First-principles data

| crystal | space group | case | functional | remark | highest phonon wavenumber at q = 0 (without LO–TO splitting) [cm-1] |
|---|---|---|---|---|---|
| YGaAl2N4 | Pmm2 | +2.4% uniaxial strain along [010] | r2SCAN+D3(BJ)-ATM | without LO-TO splitting | 731 |
| ScLiS2 | P3m1 | - | PET-MAD-S 1.6 (machine-learned potential) | without LO-TO splitting | 409 |
| Al3NPAs | Imm2 | ε_[010] = +1%, uniaxial | DFT-r2SCAN | without LO-TO splitting | 530 |
| W3MoS5Se3 | P3m1 | ε_[11-20] = -0.8%, uniaxial | HSE06+D3(BJ) | without LO-TO splitting | 499 |
| InGaBi2 | I-42d | - | DFT-PBEsol | without LO-TO splitting | 177 |
| Y2CdCu | P4/mmm | - | PET-MAD-S 1.6 (machine-learned potential) | without LO-TO splitting | 183 |
| CdGaSbS | R3m | - | DFT-PBEsol | without LO-TO splitting | 300 |
| Cd2ZnTe3 | P3m1 | - | DFT-PBEsol | without LO-TO splitting | 180 |